First-principles data

decomposition of adsorbed Rh(Me-amd)(CO)2 into Rh(CH3NC(CH3)NCH2)(CO)2* plus H* on rhodium ((111) facet) preloaded with 7.6 CO per square nanometre, 1.57 nm² cell, Me-amd: N,N'-dimethylacetamidinate by optB88-vdW//rev-vdW-DF2 (remark: the same calculation in rev-vdW-DF2 missed its lab check on clean surfaces' barriers; any barrier to entering the layer is left out) -> transition-state energy relative to the gas-phase reactant -2.21 eV
reaction RuCp2* → Ru(cyclo[CCHCHCHCH])(Cp)* + H* on Ru(0001) precovered with 3.8 CO per nm², lateral cell area: 1.59 nm² by optB88-vdW//rev-vdW-DF2 (remark: the same calculation in rev-vdW-DF2 missed its lab check on clean surfaces' barriers; any barrier to entering the layer is left out) -> transition-state energy relative to the gas-phase reactant -1.10 eV
reaction Ir(C2H4)2(Cp)* → Ir(C2H4)(Cp)* + C2H4* on Ir(211) by optB88-vdW//rev-vdW-DF2 (remark: the same calculation in rev-vdW-DF2 missed its lab check; it probably has a faster way to split; only an estimate, as no saddle converged; further bonds break past the saddle) -> transition-state energy relative to the gas-phase reactant -4.41 eV
CH3CH2I* dissociating into C2H5* and I* on Mo (110) precovered with 1.1 methylbenzene per square nanometre, lateral cell area: 1.75 nm² by r2SCAN+rVV10//rev-vdW-DF2 (remark: the same calculation in rev-vdW-DF2 missed its lab check on clean surfaces' barriers; any barrier to entering the layer is left out; further bonds break past the saddle) -> transition-state energy relative to the gas-phase reactant -1.30 eV